Calculated properties

| Compound | Space group | Theory | Remark | Highest-frequency Γ mode without LO–TO splitting [cm^-1] |
|---|---|---|---|---|
| ZrSe₂ (zirconium(IV) selenide) | R3̄m, #166 | vdW-DF3-opt1 | without LO-TO splitting | 243 |